OH-functionalized Si(100)-(2×1) with one OH/H pair on each dimer, identically oriented throughout the row, reaction O-H* + InMe3 → O-InMe2* + CH4 (first ligand exchange), lateral cell size 1.18 nm²; transition-state theory on rev-vdW-DF2//r²SCAN+rVV10 (remark: r2SCAN+rVV10 missed its lab check on barriers); log_10 k(300 °C) for barrier crossing by the adsorbed reactant (k in s⁻¹) 9.8; log_10 k(400 °C) for barrier crossing by the adsorbed reactant (k in s⁻¹) 10.5